Within DFT (LDA), a two-dimensional (2D) nanosheet of ITeV [No. 11] (1L) is found to have an IP of 4.92 eV.
A (100) film of HgZnS2 (about 10 Å thick (on the ordered crystal's own axes), with Se for the outermost S) was studied in DFT (LDA), where its IP equals 5.84 eV.
Within DFT (r2SCAN), the (100) FH2K3 surface [No. 71] (7.7 Å thick) is found to have an IP of 3.65 eV.
Within r²SCAN+rVV10, a two-dimensional (2D) nanosheet of vanadium selenide VSe2 [No. 160] (1L) is found to have an IP of 5.92 eV.